Simulation summary

The (010) face of monoclinic Ca2Pd2Bi [C2/c] (8.5 Å film) was studied in r2SCAN+SOC, where its surface energy equals 0.75 J/m². Within DFT-PBEsol, the (110) face of tetragonal Co4Ga3Ge [P4/mmm] (8.0 Å film) is found to have a surface energy of 1.41 J/m². Within DFT (r2SCAN), the (010) surface of Sr5Ca2 [C2/m] (8.7 Å film) is found to have a surface energy of 0.39 J/m². The (010) face of monoclinic PtNi3Si4 [P2_1/m] (6.8 Å film) was studied in PET-OMat-S (machine-learned potential), where its surface energy equals 1.46 J/m². The (10-10) surface of URuGa [P-62m] (11.6 Å film) was studied in MACE-MPA-0 (machine-learned potential), where its surface energy equals 1.60 J/m². Within DFT (LDA), the (100) face of orthorhombic ZrCuGa [Pnma] (12.9 Å film) (remark: doubtful: it includes the strain energy of another functional's geometry) is found to have a surface energy of 2.28 J/m². Within r2SCAN+rVV10, the (010) face of monoclinic In3Al2N3P2 [Cm] (7.2 Å film) is found to have a surface energy of 1.07 J/m². The (100) face of tetragonal CaMgIn [P4/nmm] (4.4 Å film) was studied in DFT (LDA) (remark: doubtful: it includes the strain energy of another functional's geometry), where its surface energy equals 0.80 J/m². Within SOGGA, the (110) face of monoclinic Cu2HfS3 [C2/m] (7.2 Å film) (remark: doubtful: it includes the strain energy of another functional's geometry) is found to have a surface energy of 0.66 J/m². Within HISS, the (100) face of tetragonal RbK2NbO4 [I-42m] (5.9 Å film) (remark: doubtful: it includes the strain energy of another functional's geometry) is found to have a surface energy of 0.33 J/m². The (010) face of orthorhombic ZrNiGe [Pnma] (7.7 Å film) was studied in hybrid DFT (HSE06) (remark: doubtful: it includes the strain energy of another functional's geometry), where its surface energy equals 2.29 J/m². The (100) face of orthorhombic Pt5Zn2Al [Pbam] (8.1 Å film) was studied in hybrid DFT (HSE06) (remark: doubtful: it includes the strain energy of another functional's geometry), where its surface energy equals 1.91 J/m². Within optB88-vdW, the (10-10) face of hexagonal Sc3Ru2PdIn3 [P-62m] (19.8 Å film) (remark: doubtful: it includes the strain energy of another functional's geometry) is found to have a surface energy of 1.35 J/m². The (110) face of tetragonal MgTaIr2 [P4/mmm] (6.3 Å film) was studied in DFT (r2SCAN), where its surface energy equals 2.30 J/m². Within DFT (r2SCAN), the (110) face of tetragonal Ti4Fe5Ga [P4/mmm] (4.1 Å film) (remark: doubtful) is found to have a surface energy of 1.89 J/m². The (010) face of orthorhombic InGaPAs [Pmm2] (14.2 Å film) was studied in DFT (r2SCAN), where its surface energy equals 0.68 J/m².